We ran HSE06 hybrid DFT on rhombohedral AuMn$_{2}$N (space group #166) and found that its net magnetization is 1.7 μ_B/atom. When neutral O at an interstitial site (O$_\text{i}$) in cubic Cu$_{5}$Pd$_{5}$B$_{2}$ (space group #216) (periodic cell with 24 atoms) is calculated with DFT (PBEsol), the density of electronic states g(E) within roughly 0.4 eV on either side of the Fermi level is 0.349 states/eV per atom.